Computed values

ωB97M-V without VV10//ωB97X-D3(BJ) predicts that gaseous ReO3Me (name: methyltrioxorhenium) (remark: not checked against measurements) has an isotropic static electronic polarizability of 8.71 Å³.